First-principles data

Q: What does r2SCAN+rVV10 give for Sn3Se3S (space group P21/m)?
A: The nearest neighbours (Sn–S) is 2.58 Å and the nearest neighbours (Sn–Se) is 2.66 Å.

Q: What does DD-RSH-CAM give for Na on Sm's site in NaSmSe2 (space group R-3m) (remark: further charges may be stable; 4f levels left out)?
A: The transition level above valence band (0/-2) is 0.84 eV and the transition level below conduction band (0/-2) is 2.17 eV.